rev-vdW-DF2 predicts that H₂(ads) on NH-precovered Rh(111) with a NH areal density of 7.9 × 10^14 cm⁻² (1.01 nm² cell) (remark: a rough estimate, and no saddle) has an adlayer penetration energy, referenced to the gas-phase molecule of 0.27 eV.